MoO(EtCp) adsorbed on Mo(110) by RPBE//rev-vdW-DF2 (remark: the same calculation in rev-vdW-DF2 missed its lab check) => formation energy w.r.t. Mo(s) + CH4(g) + H2O(g) + H2(g) 6.57 eV
ruthenium–CH3C(O)CC(CH3)O fragment on the Al-terminated RuAl(100) surface by rev-vdW-DF2 (remark: this method missed its lab check) => formation energy w.r.t. Ru(s) + CH4(g) + H2O(g) + H2(g) 4.91 eV
O interstitial in amorphous In-Ga-O (In:Ga = 3:1), at a site where it rests at charge 0 as a peroxide ion, with O bonded to In at 2.13 Å, In at 2.32 Å, In at 2.38 Å, and O bonded to In at 2.14 Å, In at 2.15 Å, Fermi level at the conduction band minimum, against ½O2 by DD-PBE0 (remark: a learned potential made the glass; not checked against measurements, and a related check on crystals missed; one site in one model; includes a lasting rearrangement of the glass) => formation energy in charge state -2 -1.18 eV
one added water molecule (whole or as two hydroxyls) in amorphous In-Ga-Zn oxide (In:Ga:Zn = 2:1:1), at a site beside a void where it rests at charge 0 as two hydroxyls, with O bonded to Zn at 2.06 Å, In at 2.11 Å, and O bonded to Ga at 1.85 Å, Zn at 2.04 Å, Fermi level at the conduction band minimum, against water vapour by HISS (remark: a learned potential made the glass; not checked against measurements, and a related check on crystals missed; without dispersion; one site in one model) => formation energy in charge state 0 -1.42 eV